Compound & Space group & Case & Method & Density of states within about 0.2 eV of the Fermi level [states/eV per atom] \\
\hline
Ba2VMoO6 & Fm-3m & at 10 GPa & PBEsol & 0.332 \\